## ScGeSe3 [No. 148]
r²SCAN+rVV10 results
magnetic moment: 0.00 μB per atom

## Fe3O(TeO3)3Cl [No. 14]
r²SCAN+U results
theoretical least direct gap: 2.33 eV